Relaxed structures from a DFT study of interstitial H in amorphous In-Sn oxide (In:Sn = 5:1)

They can include metastable forms and reference structures, such as a clean host or a free molecule. Learned potentials proposed many of the starting structures, and made any amorphous part.

A periodic cell (HIn50O95Sn10, charge -1), relaxed in HSE06:
156
Lattice="12.6613 0 0 0 12.6613 0 0 0 12.6613" pbc="T T T"
In 12.606 8.505 0.149
O 3.894 10.9 0.112
O 4.08 3.756 0.21
In 10.336 6.012 0.232
In 4.302 5.793 0.301
H 2.675 1.682 0.528
O 1.967 8.966 0.517
In 11.412 12.443 0.511
In 7.01 8.021 0.61
O 10.587 8.193 0.585
In 9.177 2.191 0.809
O 7.919 10.161 0.834
In 1.71 11.202 0.789
Sn 0.719 4.977 0.867
O 5.031 8.572 1.026
O 12.236 10.549 0.997
O 0.665 0.456 1.108
O 2.369 6.075 1.128
In 7.15 4.733 1.328
O 8.501 6.436 1.358
O 7.993 0.586 1.507
O 11.674 5.349 1.878
O 10.776 1.179 1.971
In 3.401 2.819 2.034
O 1.378 3.538 2.13
O 5.477 5.859 2.1
O 8.783 3.605 2.241
In 4.417 10.334 2.192
In 6.147 1.036 2.281
O 5.819 3.138 2.268
In 2.09 7.743 2.369
O 0.061 8.199 2.436
In 0.22 1.882 2.537
O 6.144 11.453 2.549
O 2.491 11.045 2.638
O 4.107 0.966 2.676
Sn 7.834 10.492 2.832
O 7.271 8.488 2.888
In 11.503 9.881 2.926
O 9.678 11.129 2.996
In 8.805 7.057 3.408
O 3.688 8.531 3.37
In 5.493 7.423 3.547
In 10.14 3.77 3.723
O 1.397 6.224 3.718
In 10.464 0.265 3.912
In 5.547 4.329 3.919
In 12.019 6.72 3.857
O 10.39 8.41 3.948
In 2.912 12.57 4.045
O 1.461 1.391 4.101
O 7.235 5.713 4.093
O 12.057 11.549 4.075
O 7.017 0.826 4.209
O 11.54 2.323 4.179
O 3.444 3.605 4.164
O 10.193 5.717 4.246
O 4.404 10.841 4.423
O 4.439 5.977 4.607
O 7.48 10.494 4.956
Sn 2.502 5.3 5.061
In 5.913 11.999 5.144
O 0.935 9.316 5.225
In 3.085 9.442 5.271
O 6.042 3.103 5.522
O 8.99 3.393 5.474
O 9.384 0.641 5.624
O 5.615 8.165 5.633
In 0.478 2.191 5.742
O 2.055 11.623 5.721
O 4.26 0.574 5.776
Sn 7.614 1.851 5.815
O 8.451 7.507 5.763
O 0.872 4.375 5.876
O 12.01 7.11 5.947
Sn 0.159 11.062 5.932
In 8.101 5.343 5.965
In 3.999 2.676 6.119
O 2.721 7.343 6.077
In 10.356 8.316 6.215
Sn 7.217 9.015 6.356
O 12.34 0.27 6.53
O 10.983 10.412 6.568
O 3.485 4.752 6.747
In 4.719 6.505 6.691
O 6.96 0.096 6.866
In 0.931 7.987 6.95
In 9.112 11.702 6.891
O 2.19 1.921 7.136
O 6.432 5.355 7.215
O 3.644 10.129 7.199
O 8.797 9.687 7.311
O 11.965 2.791 7.439
In 3.276 12.248 7.35
O 9.548 5.288 7.489
In 9.945 3.228 7.636
O 7.834 2.713 7.664
In 0.519 4.593 7.934
O 0.48 9.817 7.959
O 4.766 2.535 8.077
O 6.377 9.816 8.064
O 10.705 7.745 8.397
In 0.136 0.778 8.464
Sn 6.265 3.803 8.537
O 4.427 7.458 8.542
O 1.128 6.756 8.663
O 8.879 12.622 8.72
Sn 4.505 9.543 8.843
In 11.14 9.833 8.813
O 1.873 12.323 8.795
In 6.749 0.248 9.017
O 7.614 7.56 8.976
In 2.87 2.486 9.086
Sn 9.236 6.387 9.122
O 4.742 11.911 9.168
O 2.095 4.353 9.274
O 11.765 4.916 9.419
O 11.759 11.82 9.435
In 3.091 6.083 9.47
O 10.105 2.499 9.586
O 5.042 4.941 9.714
O 7.846 4.891 9.687
Sn 7.531 9.507 9.815
O 0.795 2.099 9.888
In 1.154 10.675 9.874
O 6.583 2.253 9.973
O 9.487 9.909 10.005
In 12.173 6.904 10.076
O 2.995 9.701 10.147
In 6.085 6.684 10.232
In 10.131 0.253 10.351
O 5.586 8.911 10.468
O 7.102 11.381 10.535
O 12.453 9.039 10.669
O 3.568 1.638 10.831
In 8.45 3.199 10.779
In 11.695 3.28 10.795
O 10.155 6.619 10.841
In 4.049 12.265 11.192
O 3.665 6.903 11.293
O 7.951 8.424 11.499
O 1.746 11.99 11.504
O 8.725 1.24 11.612
O 11.646 1.174 11.62
In 5.351 2.509 11.774
In 1.342 1.494 11.882
In 3.786 8.912 11.96
In 9.603 9.545 12.108
O 9.857 11.599 12.12
O 0.539 3.531 12.205
O 10.053 3.909 12.178
O 12.603 6.422 12.18
O 6.276 6.253 12.258
O 5.65 0.524 12.415
In 7.602 12.179 12.42
O 7.198 3.35 12.479

A periodic cell (HIn50O95Sn10, charge -1), relaxed in r2SCAN:
156
Lattice="12.6613 0 0 0 12.6613 0 0 0 12.6613" pbc="T T T"
In 0.007 8.508 0.107
In 10.405 6.025 0.236
O 3.962 3.744 0.259
In 4.373 5.807 0.319
In 11.72 12.369 0.355
O 10.677 8.143 0.488
O 2.023 8.964 0.511
In 7.072 8.037 0.566
In 1.826 11.203 0.732
In 9.427 2.148 0.785
Sn 0.794 4.943 0.822
O 1.076 0.645 1.013
O 5.079 8.65 0.988
O 2.416 6.091 1.078
O 12.339 10.532 1.088
O 8.413 9.523 1.259
O 8.549 6.417 1.367
In 7.245 4.709 1.482
O 8.131 0.688 1.551
O 11.028 1.1 1.87
O 11.75 5.276 1.916
O 1.518 3.541 2.102
O 5.515 5.87 2.127
In 6.202 1.023 2.223
In 3.522 2.906 2.194
In 4.522 10.344 2.17
O 5.822 3.151 2.336
O 8.877 3.519 2.266
In 2.118 7.729 2.345
O 0.083 8.146 2.4
O 4.1 0.946 2.539
In 0.31 1.916 2.485
O 6.299 11.402 2.509
O 2.585 11.021 2.601
In 11.539 9.87 2.936
Sn 7.925 10.379 2.994
O 9.723 11.135 3.142
O 7.221 8.46 3.226
In 8.836 7.098 3.369
O 3.698 8.533 3.362
In 5.481 7.432 3.622
O 1.464 6.163 3.677
In 10.556 0.29 3.841
In 10.201 3.803 3.763
In 12.088 6.659 3.826
O 10.458 8.366 3.945
In 5.597 4.345 4.013
O 12.16 11.574 4.009
In 2.947 12.577 4.004
O 1.528 1.427 4.08
O 11.593 2.33 4.14
O 7.322 5.658 4.08
O 6.906 0.847 4.202
O 3.491 3.59 4.254
O 10.199 5.753 4.302
O 4.461 10.83 4.405
O 4.465 5.967 4.657
Sn 2.514 5.308 5.115
O 0.851 9.262 5.157
In 3.022 9.474 5.184
O 7.591 10.54 5.155
In 5.918 11.987 5.222
O 9.382 0.707 5.492
O 9.021 3.431 5.538
O 6.052 3.12 5.612
O 2 11.597 5.624
Sn 7.646 1.884 5.744
In 0.486 2.155 5.726
O 5.639 8.16 5.715
O 4.226 0.53 5.797
O 0.885 4.324 5.865
O 8.508 7.577 5.892
Sn 0.087 11.014 5.901
In 8.148 5.408 5.977
O 12.129 6.963 5.974
O 2.708 7.297 6.051
In 4.008 2.638 6.186
In 10.488 8.181 6.155
O 12.25 0.235 6.448
O 10.8 10.34 6.4
Sn 7.222 9.002 6.542
In 4.701 6.547 6.745
In 9.065 11.727 6.723
O 7.018 0.172 6.838
O 3.497 4.738 6.817
In 0.984 8.027 6.975
O 2.194 1.861 7.143
O 6.442 5.4 7.212
O 3.265 9.976 7.195
In 3.099 12.21 7.345
O 11.941 2.76 7.425
O 9.538 5.327 7.532
O 7.769 2.662 7.726
In 9.924 3.248 7.675
O 8.618 9.914 7.707
In 0.53 4.599 7.917
O 0.266 9.831 7.861
O 6.131 9.904 7.989
O 4.77 2.498 8.166
In 12.605 0.77 8.413
O 10.593 7.816 8.372
O 9.175 0.208 8.516
Sn 6.212 3.907 8.57
O 4.402 7.464 8.607
O 1.122 6.759 8.663
In 10.864 9.91 8.722
Sn 4.283 9.593 8.829
O 1.657 12.305 8.778
In 7.166 0.754 8.868
O 7.495 7.716 8.87
In 2.838 2.424 9.122
Sn 9.095 6.495 9.109
O 4.329 11.688 9.102
O 2.077 4.315 9.312
O 11.784 4.939 9.396
O 11.657 11.79 9.39
In 3.038 6.08 9.52
O 10.042 2.668 9.647
O 7.762 5.01 9.699
Sn 7.423 9.799 9.707
O 0.722 2.106 9.795
O 4.987 4.982 9.774
In 0.994 10.615 9.837
In 12.104 6.932 10.04
O 6.567 2.45 10.062
O 2.718 9.441 10.116
O 9.374 10.311 10.123
In 5.98 6.854 10.22
O 6.86 11.817 10.218
In 10.094 0.158 10.402
O 5.485 9.143 10.455
O 12.304 9.002 10.65
In 11.721 3.332 10.783
O 10.082 6.611 10.813
In 8.454 3.383 10.873
O 3.433 1.494 10.957
In 4.64 12.254 11.081
O 3.743 6.917 11.301
O 7.87 8.616 11.37
O 11.572 1.247 11.611
O 8.697 1.293 11.556
O 0.981 11.824 11.584
In 1.295 1.359 11.676
In 5.33 2.659 11.817
In 3.779 8.957 11.913
In 9.604 9.563 12.128
O 0.609 3.442 12.197
O 10.115 3.935 12.241
O 6.305 6.338 12.222
O 12.621 6.353 12.15
O 9.9 11.644 12.294
In 7.66 12.308 12.439
O 5.706 0.74 12.546
O 7.17 3.482 12.52
H 6.86 10.783 12.525
O 3.858 11.025 12.6

A periodic cell (HIn50O95Sn10, charge -1), relaxed in HSE06:
156
Lattice="12.6613 0 0 0 12.6613 0 0 0 12.6613" pbc="T T T"
In 0.006 8.517 0.08
In 10.417 6.031 0.229
O 4 3.748 0.276
In 4.382 5.81 0.313
O 10.684 8.152 0.43
In 11.718 12.373 0.364
In 7.055 8.023 0.549
O 2.011 8.964 0.515
In 1.818 11.2 0.724
In 9.438 2.151 0.793
Sn 0.805 4.946 0.787
O 1.04 0.645 0.999
O 5.083 8.682 0.988
O 2.427 6.075 1.096
O 12.334 10.536 1.09
O 8.408 9.449 1.302
O 8.552 6.398 1.358
O 8.089 0.74 1.531
In 7.26 4.691 1.515
O 11.018 1.086 1.882
O 11.782 5.318 1.85
O 1.512 3.519 2.056
O 5.549 5.904 2.106
In 3.523 2.934 2.204
In 4.521 10.362 2.164
In 6.202 1.042 2.273
O 8.901 3.513 2.272
In 2.097 7.719 2.343
O 5.836 3.173 2.371
O 0.073 8.16 2.411
In 0.306 1.912 2.487
O 6.305 11.394 2.499
O 4.113 0.989 2.566
O 2.614 11.079 2.571
In 11.501 9.864 2.918
Sn 7.904 10.35 3.002
O 9.687 11.136 3.119
O 7.216 8.442 3.285
In 8.827 7.078 3.354
O 3.67 8.546 3.354
In 5.451 7.45 3.605
O 1.454 6.165 3.691
In 10.546 0.265 3.849
In 10.164 3.772 3.813
In 12.08 6.667 3.809
O 10.419 8.371 3.935
In 5.602 4.352 4.046
O 12.115 11.531 4.035
In 2.953 12.594 4.011
O 1.509 1.42 4.081
O 11.584 2.323 4.136
O 7.355 5.613 4.089
O 6.906 0.839 4.232
O 10.221 5.738 4.242
O 3.489 3.606 4.254
O 4.461 10.845 4.403
O 4.468 5.976 4.64
Sn 2.514 5.313 5.116
O 7.561 10.54 5.148
O 0.882 9.272 5.18
In 3.026 9.487 5.188
In 5.911 11.991 5.244
O 9.37 0.679 5.494
O 6.047 3.095 5.61
O 9.005 3.421 5.569
O 1.999 11.604 5.618
In 0.483 2.154 5.729
O 5.642 8.146 5.717
O 4.223 0.535 5.813
Sn 7.64 1.871 5.775
O 0.901 4.322 5.885
O 12.101 7.007 5.939
O 8.501 7.574 5.924
Sn 0.095 11.004 5.912
In 8.132 5.415 6.001
O 2.705 7.29 6.05
In 4.009 2.648 6.202
In 10.466 8.205 6.153
O 10.811 10.338 6.433
O 12.274 0.225 6.453
Sn 7.214 9.015 6.518
In 4.697 6.55 6.742
O 3.515 4.745 6.787
In 9.083 11.728 6.763
O 7.021 0.168 6.859
In 0.971 8.005 6.958
O 2.197 1.879 7.145
O 6.427 5.383 7.207
O 3.325 10.002 7.178
In 3.1 12.2 7.338
O 11.928 2.752 7.415
O 9.53 5.327 7.535
O 7.763 2.654 7.738
In 9.923 3.263 7.696
O 8.601 9.913 7.687
In 0.548 4.564 7.93
O 0.288 9.821 7.854
O 6.141 9.862 8.004
O 4.763 2.532 8.179
In 12.614 0.757 8.411
O 10.587 7.808 8.372
O 9.181 0.21 8.54
Sn 6.217 3.912 8.588
O 1.119 6.747 8.647
O 4.381 7.47 8.596
Sn 4.292 9.599 8.83
In 10.908 9.878 8.758
O 1.662 12.295 8.761
In 7.183 0.753 8.888
O 7.51 7.699 8.915
In 2.837 2.422 9.125
Sn 9.098 6.487 9.114
O 4.328 11.686 9.106
O 2.109 4.317 9.292
O 11.812 4.92 9.394
O 11.663 11.788 9.383
In 3.033 6.092 9.522
O 10.034 2.688 9.654
O 7.784 4.979 9.681
Sn 7.435 9.795 9.702
O 0.717 2.099 9.783
O 5 5.016 9.758
In 1.014 10.616 9.83
In 12.115 6.912 10.032
O 6.563 2.448 10.07
O 2.732 9.454 10.109
O 9.389 10.282 10.112
In 5.958 6.881 10.2
O 6.872 11.8 10.199
In 10.103 0.132 10.414
O 5.479 9.128 10.45
O 12.332 8.992 10.614
In 11.711 3.324 10.78
O 10.099 6.567 10.799
In 8.455 3.385 10.886
O 3.402 1.495 10.954
In 4.592 12.266 11.069
O 3.703 6.917 11.312
O 7.859 8.656 11.384
O 11.579 1.232 11.603
O 8.714 1.296 11.561
O 0.998 11.82 11.577
In 1.274 1.354 11.665
In 5.346 2.656 11.831
In 3.773 8.957 11.911
O 12.659 6.378 12.119
O 0.613 3.457 12.162
O 10.116 3.924 12.247
O 6.276 6.373 12.186
In 9.565 9.589 12.155
O 9.912 11.645 12.292
In 7.63 12.352 12.432
O 5.682 0.73 12.508
O 7.163 3.513 12.521
H 6.967 10.778 12.543
O 3.843 11.021 12.576

A periodic cell (HIn50O95Sn10, charge -1), relaxed in r2SCAN:
156
Lattice="12.6613 0 0 0 12.6613 0 0 0 12.6613" pbc="T T T"
O 3.905 10.964 0.141
O 3.967 3.751 0.201
In 0.016 8.542 0.189
In 4.313 5.825 0.285
In 10.359 6.054 0.258
In 11.511 12.478 0.444
O 2.045 8.972 0.527
In 7.025 8.035 0.658
O 10.651 8.282 0.726
In 9.178 2.164 0.807
Sn 0.749 4.963 0.824
O 7.95 10.189 0.813
In 1.798 11.271 0.785
O 0.876 0.643 0.979
O 5.027 8.552 1.02
O 12.354 10.632 0.986
O 2.389 6.058 1.147
In 7.157 4.767 1.304
O 8.544 6.458 1.378
O 7.998 0.572 1.548
O 10.858 1.191 1.911
O 11.695 5.284 1.892
O 1.435 3.486 2.02
In 6.022 0.984 2.132
In 3.471 2.947 2.137
O 5.483 5.878 2.104
O 8.763 3.605 2.208
In 4.403 10.3 2.201
O 5.74 3.131 2.26
In 2.158 7.755 2.367
O 0.112 8.213 2.445
O 3.925 0.951 2.467
In 0.253 1.878 2.534
O 6.123 11.443 2.465
O 2.433 10.991 2.684
Sn 7.9 10.594 2.817
O 9.811 11.171 2.827
O 7.328 8.53 2.87
In 11.539 9.885 2.889
In 8.823 7.096 3.447
O 3.74 8.512 3.418
In 10.179 3.763 3.641
In 5.583 7.442 3.628
O 1.423 6.248 3.689
In 10.51 0.255 3.916
In 5.581 4.342 3.925
In 12.056 6.698 3.86
O 7.267 5.701 4.049
O 10.476 8.377 4.011
In 2.897 12.562 4.045
O 6.843 0.849 4.094
O 1.467 1.404 4.122
O 12.125 11.544 4.07
O 11.539 2.3 4.155
O 3.407 3.614 4.206
O 10.213 5.692 4.264
O 4.375 10.833 4.379
O 4.436 5.954 4.604
O 7.721 10.738 4.835
Sn 2.457 5.314 5.083
In 5.934 11.886 5.079
O 0.909 9.237 5.334
In 3.079 9.453 5.304
O 8.939 3.303 5.364
O 5.983 3.109 5.537
O 9.347 0.642 5.596
O 5.762 8.142 5.646
O 4.238 0.572 5.711
Sn 7.524 1.794 5.683
In 0.478 2.271 5.743
O 0.727 4.431 5.691
O 2.084 11.579 5.771
In 8.208 5.237 5.903
O 8.504 7.331 5.875
Sn 0.168 11.06 5.943
In 3.948 2.638 6.114
O 12.038 6.941 6.061
O 2.761 7.318 6.079
In 10.357 8.306 6.212
O 12.326 0.313 6.492
O 10.978 10.403 6.542
In 4.707 6.41 6.663
In 8.834 11.543 6.658
O 6.892 0.073 6.772
O 3.402 4.727 6.802
O 6.525 5.285 7.143
In 1.045 7.945 7.113
Sn 7.156 8.383 7.059
O 2.127 1.984 7.176
O 8.79 9.545 7.237
O 3.791 10.16 7.197
O 11.815 2.959 7.283
In 12.129 5.115 7.33
O 9.745 5.12 7.4
In 3.373 12.287 7.409
In 9.798 2.903 7.53
O 7.732 2.57 7.613
O 0.466 9.773 8.034
O 4.664 2.594 8.102
O 5.426 7.553 8.203
O 6.44 9.974 8.25
In 0.187 0.808 8.405
O 10.791 7.726 8.4
Sn 6.242 3.776 8.474
O 0.808 6.354 8.533
O 8.833 12.51 8.607
In 11.048 9.899 8.712
O 2.881 7.842 8.828
Sn 4.489 9.284 8.806
O 1.866 12.322 8.78
In 6.764 0.286 8.949
O 7.885 7.576 8.932
In 2.737 2.891 9.069
O 4.765 12.332 9.106
Sn 9.478 6.221 9.159
O 11.333 5.039 9.446
O 11.769 11.838 9.398
O 10.045 2.397 9.547
In 2.939 5.667 9.631
H 2.361 8.157 9.58
O 0.704 2.313 9.716
O 7.933 4.92 9.665
O 5.115 4.991 9.673
In 1.145 10.704 9.878
O 6.552 2.314 9.97
Sn 7.511 9.606 9.958
O 9.495 9.982 10.043
In 12.191 6.953 10.135
In 6.287 6.646 10.191
O 3.228 10.1 10.219
In 10.085 0.196 10.278
O 5.578 8.781 10.515
O 7.007 11.445 10.619
In 11.609 3.319 10.717
O 12.619 9.015 10.726
In 8.41 3.184 10.786
O 3.322 1.711 10.92
O 10.152 6.857 10.956
In 3.992 12.25 11.084
O 3.58 6.883 11.281
O 11.69 1.192 11.523
O 7.962 8.423 11.529
O 1.693 12.029 11.479
O 8.723 1.222 11.601
In 1.252 1.515 11.673
In 5.269 2.537 11.742
In 3.838 8.934 11.951
O 0.575 3.594 12.054
O 10.034 3.921 12.149
In 9.657 9.543 12.141
O 9.917 11.617 12.11
O 12.608 6.432 12.213
O 6.321 6.231 12.258
O 5.601 0.594 12.463
O 7.152 3.337 12.486
In 7.596 12.193 12.454

A periodic cell (HIn50O95Sn10, charge -1), relaxed in HSE06:
156
Lattice="12.6613 0 0 0 12.6613 0 0 0 12.6613" pbc="T T T"
O 3.89 10.967 0.122
O 3.994 3.753 0.221
In 0.028 8.542 0.174
In 4.335 5.821 0.308
In 10.372 6.063 0.253
In 11.522 12.473 0.423
O 2.047 8.974 0.541
In 7.026 8.026 0.662
O 10.669 8.295 0.683
In 9.203 2.155 0.802
Sn 0.769 4.969 0.779
O 7.95 10.206 0.821
In 1.793 11.271 0.774
O 0.869 0.648 0.962
O 5.048 8.595 1.018
O 12.357 10.638 0.989
O 2.403 6.041 1.173
In 7.172 4.758 1.323
O 8.558 6.449 1.38
O 7.974 0.605 1.533
O 11.737 5.339 1.817
O 10.86 1.156 1.9
O 1.429 3.469 1.972
In 3.468 2.965 2.146
O 5.518 5.907 2.102
In 6.026 1.01 2.158
O 8.788 3.591 2.196
In 4.398 10.324 2.194
O 5.75 3.158 2.283
In 2.149 7.749 2.368
O 0.109 8.226 2.45
O 3.943 0.991 2.508
In 0.252 1.875 2.526
O 6.119 11.452 2.469
O 2.46 11.051 2.662
Sn 7.88 10.575 2.82
O 9.786 11.149 2.835
O 7.332 8.513 2.869
In 11.515 9.875 2.875
O 3.729 8.53 3.405
In 8.818 7.069 3.452
In 5.566 7.457 3.621
In 10.125 3.726 3.694
O 1.421 6.269 3.709
In 12.053 6.7 3.838
In 10.496 0.233 3.898
In 5.58 4.342 3.952
O 10.458 8.364 4.002
O 6.827 0.869 4.114
O 1.436 1.397 4.127
O 11.521 2.286 4.13
O 7.286 5.666 4.061
O 12.089 11.514 4.084
In 2.894 12.581 4.062
O 3.402 3.624 4.206
O 10.241 5.673 4.205
O 4.368 10.845 4.392
O 4.437 5.961 4.589
O 7.692 10.755 4.819
Sn 2.459 5.315 5.077
In 5.928 11.902 5.069
O 0.923 9.252 5.347
In 3.078 9.461 5.308
O 8.906 3.306 5.392
O 5.964 3.089 5.546
O 9.32 0.613 5.56
O 5.787 8.119 5.637
O 4.22 0.573 5.743
Sn 7.513 1.791 5.707
In 0.458 2.281 5.747
O 0.742 4.435 5.688
O 2.079 11.577 5.777
In 8.17 5.238 5.934
O 8.505 7.313 5.892
Sn 0.164 11.059 5.938
O 12.02 6.951 6.039
In 3.933 2.643 6.135
O 2.764 7.332 6.075
In 10.347 8.308 6.207
O 12.342 0.309 6.504
O 10.997 10.383 6.57
In 4.699 6.417 6.651
In 8.812 11.55 6.66
O 6.883 0.076 6.78
O 3.414 4.739 6.772
In 1.031 7.942 7.086
Sn 7.156 8.375 7.064
O 2.1 2.025 7.182
O 11.767 3.013 7.223
O 6.494 5.259 7.151
O 8.768 9.552 7.18
O 3.803 10.129 7.213
In 12.134 5.134 7.31
O 9.72 5.143 7.404
In 3.398 12.239 7.418
O 7.726 2.584 7.62
In 9.779 2.965 7.575
O 4.636 2.625 8.121
O 0.481 9.75 8.051
O 5.452 7.543 8.178
O 6.444 9.95 8.272
In 0.223 0.761 8.409
O 10.775 7.733 8.397
Sn 6.225 3.769 8.488
O 0.776 6.386 8.502
O 8.819 12.504 8.615
In 11.071 9.893 8.727
Sn 4.5 9.238 8.813
O 1.89 12.286 8.772
O 7.896 7.573 8.938
O 2.931 7.776 8.856
In 6.765 0.27 8.969
In 2.705 2.913 9.073
O 4.771 12.342 9.127
Sn 9.49 6.227 9.16
O 11.332 5.034 9.425
O 11.766 11.84 9.398
O 10.034 2.403 9.558
H 2.386 8.114 9.573
O 0.686 2.286 9.699
O 7.957 4.923 9.672
O 5.15 5.005 9.696
In 2.994 5.65 9.69
In 1.172 10.674 9.877
O 6.549 2.317 9.974
Sn 7.513 9.598 9.969
O 9.494 9.957 10.031
In 12.197 6.954 10.118
In 6.334 6.636 10.203
O 3.238 10.056 10.212
In 10.084 0.204 10.273
O 5.588 8.749 10.511
O 7.028 11.434 10.632
In 11.602 3.323 10.707
O 12.629 9.018 10.721
In 8.403 3.192 10.804
O 3.302 1.719 10.927
O 10.172 6.831 10.953
In 3.98 12.269 11.088
O 3.574 6.875 11.335
O 11.687 1.194 11.52
O 7.966 8.438 11.546
O 1.69 12.021 11.468
O 8.725 1.227 11.607
In 1.239 1.514 11.662
In 5.269 2.536 11.749
O 0.579 3.603 12.016
In 3.845 8.931 11.959
O 10.038 3.912 12.144
In 9.648 9.565 12.141
O 9.926 11.622 12.095
O 0.008 6.454 12.165
O 6.327 6.247 12.263
O 5.589 0.598 12.45
O 7.136 3.362 12.482
In 7.585 12.207 12.46

A periodic cell (In50O95Sn10), relaxed in r2SCAN:
155
Lattice="12.6613 0 0 0 12.6613 0 0 0 12.6613" pbc="T T T"
O 3.883 10.982 0.134
O 3.949 3.733 0.215
In 4.299 5.807 0.237
In 12.633 8.588 0.21
In 10.356 6.049 0.286
In 11.682 12.449 0.287
O 2.025 8.956 0.484
In 7.017 8.024 0.655
O 10.616 8.286 0.73
In 1.812 11.256 0.743
In 9.282 2.18 0.817
Sn 0.733 4.943 0.846
O 7.967 10.217 0.808
O 0.998 0.68 0.988
O 5.023 8.579 0.967
O 2.392 6.03 1.145
O 12.347 10.62 1.067
In 7.193 4.781 1.374
O 8.55 6.478 1.408
O 8.1 0.61 1.594
O 10.957 1.141 1.833
O 11.62 5.089 1.846
O 1.453 3.49 2.044
O 5.486 5.905 2.093
In 6.097 1.02 2.152
In 3.469 2.961 2.193
O 8.808 3.601 2.244
In 4.424 10.299 2.176
O 5.734 3.167 2.284
In 2.145 7.717 2.34
O 3.985 0.983 2.477
In 0.266 1.868 2.528
O 0.107 8.211 2.482
O 6.144 11.463 2.471
O 2.438 10.969 2.648
Sn 7.911 10.597 2.826
O 7.345 8.543 2.861
In 11.561 9.93 2.941
O 9.807 11.162 2.853
O 3.733 8.494 3.369
In 10.335 3.896 3.549
In 8.876 7.157 3.482
In 5.59 7.461 3.604
O 1.412 6.224 3.727
In 10.469 0.298 3.845
In 5.606 4.379 3.945
O 7.303 5.736 4.05
In 2.906 12.557 3.968
O 6.905 0.87 4.083
O 1.506 1.419 4.104
O 11.552 2.322 4.138
In 12.145 6.889 4.107
O 10.522 8.445 4.129
O 12.092 11.599 4.112
O 3.396 3.662 4.321
O 10.304 5.782 4.301
O 4.382 10.811 4.338
O 4.433 5.967 4.608
O 7.727 10.738 4.845
In 5.951 11.892 5.021
Sn 2.456 5.375 5.189
In 3.004 9.462 5.21
O 9.008 3.347 5.392
O 0.801 9.216 5.373
O 6.001 3.116 5.526
O 4.267 0.534 5.631
O 9.385 0.668 5.602
O 5.818 8.163 5.629
Sn 7.576 1.833 5.658
In 0.505 2.235 5.745
O 2.046 11.518 5.659
O 0.773 4.402 5.783
In 8.269 5.276 5.902
O 8.546 7.366 5.917
O 2.753 7.402 6.019
Sn 0.113 11.07 5.967
In 3.982 2.594 6.08
O 12.121 6.957 6.277
In 10.378 8.354 6.335
O 12.396 0.326 6.531
In 4.775 6.5 6.6
O 10.951 10.443 6.643
O 6.906 0.113 6.71
In 8.839 11.576 6.67
O 2.247 1.862 7.071
O 3.341 4.999 7.058
O 6.546 5.314 7.107
Sn 7.167 8.431 7.08
O 3.84 10.163 7.104
In 3.319 12.177 7.226
In 1.159 8.033 7.269
O 8.761 9.598 7.282
O 11.868 2.895 7.372
In 12.241 5.07 7.434
In 9.809 2.937 7.514
O 9.758 5.143 7.457
O 7.703 2.567 7.65
O 4.7 2.661 8.047
O 0.486 9.909 8.062
O 5.412 7.558 8.222
O 6.374 10.009 8.275
In 0.124 0.867 8.464
Sn 6.224 3.878 8.485
O 10.811 7.787 8.484
O 8.738 12.546 8.65
O 0.98 6.252 8.685
In 6.75 0.536 8.807
O 2.771 8.109 8.773
Sn 4.413 9.274 8.772
O 1.948 12.44 8.789
O 7.875 7.604 8.933
In 11.072 9.949 8.851
O 4.704 0.049 9.021
In 3.077 1.785 9.088
In 3.082 6.097 9.247
Sn 9.465 6.272 9.171
O 11.677 11.948 9.353
O 10.034 2.478 9.546
O 11.398 5.07 9.465
O 4.965 5.078 9.612
O 1.004 2.279 9.72
O 7.856 4.97 9.67
In 1.265 10.7 9.878
O 6.489 2.44 10.015
Sn 7.415 9.683 9.994
O 9.392 10.082 10.064
In 6.277 6.679 10.199
In 12.228 6.958 10.196
O 3.383 10.34 10.237
In 10.048 0.279 10.264
O 5.523 8.773 10.509
In 11.633 3.359 10.744
O 12.501 9.046 10.71
O 6.746 11.491 10.721
In 8.4 3.248 10.811
O 10.135 6.83 10.975
O 3.438 1.432 11.149
In 4.543 12.114 11.139
O 3.537 6.858 11.222
O 11.697 1.307 11.478
O 7.921 8.454 11.518
O 8.711 1.271 11.597
O 1.082 11.903 11.552
In 1.3 1.518 11.708
In 5.324 2.547 11.871
In 3.787 8.903 11.898
O 0.628 3.62 12.028
O 10.031 3.936 12.141
In 9.64 9.56 12.138
O 9.953 11.656 12.099
O 6.302 6.23 12.244
O 12.579 6.452 12.285
O 7.181 3.382 12.534
In 7.723 12.213 12.496
O 5.763 0.623 12.58
